First-principles data

crystal	space group	case	method	remark	result
ordered Zr0.5Ti4.5Ge3	Amm2, no. 38	(010) plane strained biaxially by -0.8%	PET-OMat-S (machine-learned potential)	-	E(ε) − E(0) 1.522 meV/atom; ⟨σ∥⟩ (tension positive) -1.887 GPa
Mg2HgSeTe2	I-4m2, no. 119	(001) plane strained biaxially by +2.4%	PBEsol	-	E(ε) − E(0) 3.705 meV/atom; ⟨σ∥⟩ (tension positive) 0.780 GPa
ScAlIn2O6	R3, no. 146	under uniaxial strain of -4.5% in the [0001] direction, other dimensions fixed	PET-OMAD-S (machine-learned potential)	-	E(ε) − E(0) 16.91 meV/atom; σ (uniaxial, tension positive) -11.06 GPa
YInGa2O6	Cm	+2.4% uniaxial strain along [100], other dimensions held	PET-OMAD-S (machine-learned potential)	-	E(ε) − E(0) 3.335 meV/atom; σ (uniaxial, tension positive) 3.659 GPa
BaCoSO	Cmcm, no. 63	+0.75% [010] uniaxial strain	CHGNet 0.3.0 (machine-learned potential)	-	E(ε) − E(0) 0.082 meV/atom; σ (uniaxial, tension positive) 0.192 GPa
MnFeCo3Pd3	Pmmm, no. 47	[100]–[001] shear strain: +4.5%	PET-OMat-S (machine-learned potential)	-	E(ε) − E(0) 8.816 meV/atom; σ_shear 4.796 GPa
ScGaO3	P6_3/mmc, no. 194	(0001) in-plane biaxial strain of +2%, no out-of-plane cell relaxation	PBEsol	doubtful	E(ε) − E(0) 11.25 meV/atom
open-framework Si (Si24)	Cmcm	-3% biaxial strain in the (100) plane	PBEsol	-	E(ε) − E(0) 23.97 meV/atom; ⟨σ∥⟩ (tension positive) -6.006 GPa
ordered In0.5Ga0.5N	P3m1, no. 156	-1% [11-20] uniaxial strain	PBEsol+D3(BJ)	-	E(ε) − E(0) 0.917 meV/atom; σ (uniaxial, tension positive) -1.984 GPa
2H-Si0.5Ge0.5	-	-1.5% [11-20] uniaxial strain	PW91	-	E(ε) − E(0) 2.352 meV/atom; σ (uniaxial, tension positive) -2.264 GPa
RuNiGeSi	P2_1, no. 4	+1% [010] uniaxial strain	PBEsol	-	E(ε) − E(0) 0.731 meV/atom; σ (uniaxial, tension positive) 1.892 GPa
CuAlTe2 (copper aluminum telluride)	I-42d, no. 122	-2.4% [110] uniaxial strain	PBEsol	-	E(ε) − E(0) 3.525 meV/atom; σ (uniaxial, tension positive) -1.731 GPa